DFT (r2SCAN) predicts that tetragonal Ti$_{4}$CuNi$_{2}$Pt (space group P4mm) (keeping the PtNi$_{2}$CuAl$_{4}$ lattice) has a theoretical bandgap energy of 0.00 eV. SOGGA gives RuCo6Ni (space group P4/mmm) a magnetic moment of 1.01 Bohr magnetons per atom.